DFT results

At the r2SCAN level, HfB (space group Cmcm) shows a rigidity modulus of 176 GPa and a Young's modulus of 410 GPa.
According to r2SCAN, PtGe2 (space group Pnnm) has a density of 10.64 g/cc, a formation energy with respect to competing phases of 16 meV/atom, a cohesive energy (E$_{coh}$) of 4.80 eV per atom and a D(E$_{F}$) of 0.34 per eV per atom.